First-principles data

We ran ωB97M-V/SMD//B3LYP-D4 on the aqueous cleavage of the Si-Si bond of SiH(OH)-SiH2 in the ring SiH(OH)(SiH2)3 (a cluster model of amorphous silicon) by F⁻ (plus 3 explicit H2O, etchant conc. 1 M, proceeding associatively) (remark: this method missed its lab check; the change with temperature is unreliable) and found that its Gibbs energy barrier at 80 °C (largest rise from the reactants or any minimum reached first) is 45.5 kJ/mol and its log10 of the Eyring rate per bond in s⁻¹ (80 °C, 1 mol/L of etchant) is 6.1.